Computed values

At the PBEsol level, orthorhombic Sn3InRh2 in Fmm2 shows an avg. distance from In to its 15 NNs of 3.211 Å.